Crystal & Symmetry & Method & net magnetization [Bohr magnetons per atom] \\
\hline
O11 Rb2 Ta4 & C2/m & r2SCAN & 0.00 \\
TiW4 & I4/mmm & PBE & 0.00 \\
Ca3 Sn1 Te4 & R$\bar{3}$m & r2SCAN & 0.00 \\
O3 Rb1 Tl5 & P31m & r²SCAN+rVV10 & 0.00 \\